Calculated properties

[LAK on r2SCAN geometries] a-In-Zn-O (cation ratio In:Zn = 5:1), O atom (bonded to 4 In; 3.37 Å from the defect) at an O vacancy holding two H (charge 0; as two H on metals; the missing O was bonded to 2 In and 1 Zn; nearest metals Zn at 2.0 Å, In at 2.2 Å, In at 2.5 Å, Zn at 2.7 Å and In at 3.5 Å) (remark: such values missed their lab check; a learned potential made the glass; includes a lasting rearrangement of the glass): NQCC C_Q for ¹⁷O = -4.30 MHz
[HSE06 on r2SCAN geometries] amorphous In-Ga-Zn oxide (In:Ga:Zn = 1:4:1), O atom (bonded to 3 Ga; 2.68 Å from the defect) (the lower in coupling of 2 such) at an O vacancy holding one H (charge +1; as H on metal; the missing O was bonded to 1 In and 2 Ga; nearest metals Ga at 1.8 Å, Ga at 1.9 Å, In at 2.4 Å, Ga at 3.2 Å and Ga at 3.5 Å) (remark: such values missed their lab check; a learned potential made the glass): NQCC C_Q for ¹⁷O = 6.25 MHz
[DFT-r2SCAN] a-Ga-Zn-O (cation ratio Ga:Zn = 5:1), O atom (bonded to 2 Ga and 1 Zn; 2.77 Å from the defect) at interstitial H (charge -1; as H on metal; nearest metals Zn at 1.7 Å, Ga at 1.7 Å, Zn at 2.5 Å, Ga at 2.9 Å and Ga at 3.1 Å) (remark: such values missed their lab check; a learned potential made the glass; usually not the lowest form at this charge): NQCC C_Q for ¹⁷O = 5.15 MHz, η (EFG) = 0.50
[DFT-r2SCAN] a-InGaZnO (In:Ga:Zn = 10:1:1), O atom (neighbours Ga at 1.82 Å (which has 4 O), In at 2.08 Å (4 O), In at 2.17 Å (5 O); 2.42 Å from the defect) at an O vacancy (charge +2; the missing O was bonded to 3 In and 1 Ga; nearest metals Ga at 2.2 Å, In at 2.3 Å, In at 2.8 Å and Ga at 3.9 Å) (remark: such values missed their lab check; a learned potential made the glass; includes a lasting rearrangement of the glass): NQCC C_Q for ¹⁷O = 6.21 MHz, η (EFG) = 0.07
[HSE06 on r2SCAN geometries] a-In-Zn-O (cation ratio In:Zn = 1:5), O atom (bonded to 2 In and 2 Zn; 3.78 Å from the defect) at two interstitial H from a split H2 (charge 0; as one H on metal and a hydroxyl; the metals nearest to either H are Zn at 1.6 Å, Zn at 2.4 Å, Zn at 2.5 Å, In at 2.6 Å and In at 2.7 Å) (remark: such values missed their lab check; a learned potential made the glass; includes a lasting rearrangement of the glass): NQCC C_Q for ¹⁷O = 1.87 MHz
[LAK on r2SCAN geometries] amorphous In-Ga-Zn oxide (In:Ga:Zn = 3:1:1), O atom (bonded to 2 In and 1 Ga; 2.44 Å from the defect) at an O vacancy holding one H (charge -1; as H on metal; the missing O was bonded to 4 In; nearest metals In at 2.1 Å, In at 2.1 Å, In at 2.5 Å, In at 2.6 Å and In at 2.8 Å) (remark: such values missed their lab check; a learned potential made the glass; it may ionize in a larger cell; metals trap two of the electrons, and in HSE06 such forms are almost never as stable as charge +1): NQCC C_Q for ¹⁷O = 4.59 MHz
[LAK on r2SCAN geometries] a-Ga-Zn-O (cation ratio Ga:Zn = 1:1), O atom (bonded to 1 Ga and 2 Zn; 2.74 Å from the defect) at interstitial H (charge +1; as a hydroxyl; nearest metals Ga at 2.4 Å, Zn at 2.5 Å, Ga at 2.6 Å, Zn at 3.1 Å and Zn at 3.1 Å) (remark: such values missed their lab check; a learned potential made the glass; includes a lasting rearrangement of the glass): NQCC C_Q for ¹⁷O = 4.24 MHz
[DFT-r2SCAN] a-In-Zn-O (cation ratio In:Zn = 1:1), O atom (bonded to 3 In and 1 Zn; 3.76 Å from the defect) at an O vacancy (charge 0; the missing O was bonded to 2 In and 2 Zn; nearest metals In at 1.7 Å, In at 2.0 Å, Zn at 2.1 Å, Zn at 2.5 Å and In at 3.6 Å) (remark: such values missed their lab check; a learned potential made the glass): NQCC C_Q for ¹⁷O = -1.84 MHz, η (EFG) = 0.73
[HSE06 on r2SCAN geometries] amorphous In-Ga oxide (In:Ga = 2:1), O atom (bonded to 3 In; 2.76 Å from the defect) at an O vacancy holding two H (charge +2; as one H on metal and a hydroxyl; the missing O was bonded to 4 In; nearest metals In at 2.1 Å, In at 2.2 Å, In at 2.5 Å, In at 2.6 Å and Ga at 3.6 Å) (remark: such values missed their lab check; a learned potential made the glass): NQCC C_Q for ¹⁷O = 5.98 MHz
[LAK on r2SCAN geometries] a-In-Ga-O (cation ratio In:Ga = 1:5), O atom (bonded to 2 In and 2 Ga; 2.54 Å from the defect) at interstitial H (charge +1; as a hydroxyl; nearest metals Ga at 2.3 Å, Ga at 2.5 Å, In at 2.8 Å, Ga at 2.8 Å and In at 3.3 Å) (remark: such values missed their lab check; a learned potential made the glass; includes a lasting rearrangement of the glass): NQCC C_Q for ¹⁷O = 3.30 MHz
[HSE06 on r2SCAN geometries] a-Ga-Zn-O (cation ratio Ga:Zn = 2:1), O atom (bonded to 4 Zn; 3.15 Å from the defect) at interstitial H (charge +1; as a hydroxyl; nearest metals Ga at 2.3 Å, Zn at 2.6 Å, Zn at 2.6 Å, Ga at 3.1 Å and Zn at 3.1 Å) (remark: such values missed their lab check; a learned potential made the glass; the sign means little, as η is near 1): NQCC C_Q for ¹⁷O = 1.94 MHz
[r2SCAN with semicore states] a-InGaZnO (In:Ga:Zn = 2:3:1), O atom (bonded to 1 In and 2 Ga at 1.86 to 2.24 Å), defect-free, melt-quenched sample 6 (remark: such values missed their lab check; a learned potential made the glass; the sign means little, as η is near 1): NQCC C_Q for ¹⁷O = 6.33 MHz